{"compound": "tetragonal ruthenium trioxide", "space_group": "#84", "method": "r²SCAN", "volume [Å^3/atom]": 16.2}